First-principles data

compound	symmetry	method	K<sub>0</sub> [GPa]
BaCaPdGa	#160	PET-OMAD-S (machine-learned potential)	28